Computed values

amorphous InGaZnO4 of low density (5.53 g/cm³), Ga atom (bonded to 4 O; 4.00 Å from the defect) at an O vacancy holding two H (charge 0; as two H on metals; the missing O was bonded to 2 In and 1 Zn; nearest metals In at 2.0 Å, Zn at 2.1 Å, In at 2.1 Å, Zn at 3.6 Å and Zn at 3.6 Å); LAK on r²SCAN geometries (remark: such values missed their lab check; a learned potential made the glass); quadrupole coupling C_Q of ⁷¹Ga 11.2 MHz